Formula; Case; Method; Remark; Result
hydroxylated α-Al2O3(0001) surface with 15.3 bridging OH groups per nm²; "band of the bend of CH bonded to two C and Ru (mixed with the C-C stretch of CH bonded to two C and Ru; the 3rd highest in wavenumber of 5 such; 3 modes per cell) at the reacting site after the step O-H* + Ru(EtCp)2 → O-Ru(EtCp)* + EtCpH, lateral cell size 1.4 nm²"; r²SCAN+rVV10; the product may have lower forms; participation of the named motion in the band 60 %
a-GaZnO (Ga:Zn = 1:1); "O atom (bonded to 3 Ga; 3.05 Å from the defect) at an O vacancy holding one H (charge +1; as H on metal; the missing O was bonded to 3 Ga; nearest metals Ga at 1.9 Å, Ga at 2.4 Å, Ga at 2.8 Å, Zn at 2.9 Å and Zn at 3.4 Å)"; r2SCAN meta-GGA; "such values missed their lab check; a learned potential made the glass"; "¹⁷O quadrupole coupling C_Q (eQV_zz/h) 5.16 MHz; quadrupole asymmetry parameter η 0.55"
non-crystalline In–Ga–Zn oxide with [In]:[Ga]:[Zn] = 2:1:2; "O atom (bonded to 2 In and 1 Zn; 3.01 Å from the defect) at interstitial H (charge -1; as H on metal; nearest metals Zn at 1.6 Å, In at 2.1 Å, In at 2.6 Å, In at 3.0 Å and In at 3.4 Å)"; HSE06 on r²SCAN geometries; "such values missed their lab check; a learned potential made the glass; usually not the lowest form at this charge"; ¹⁷O quadrupole coupling C_Q (eQV_zz/h) 4.65 MHz
Ru/o-HfO2/Ru stack in short circuit ((111)-oriented Pca2_1 film, (0001)-oriented metal); 6 cation planes thick, hcp Ru strained to fit the film, abrupt single-domain model, polarization counted from cubic fluorite, with 1/2 N added for each outermost cation at its top interface, polarized toward the top interface, planes counted from the interface that the polarization points away from; r²SCAN+rVV10; not checked against measurements; "layer-resolved density of states at E_F for cation layer 1 0.089 per eV per cation; layer-resolved density of states at E_F for cation layer 2 0.0045 per eV per cation; layer-resolved density of states at E_F for cation layer 3 0.00022 per eV per cation; layer-resolved density of states at E_F for cation layer 4 0.00015 per eV per cation; layer-resolved density of states at E_F for cation layer 5 0.0029 per eV per cation; layer-resolved density of states at E_F for cation layer 6 0.059 per eV per cation"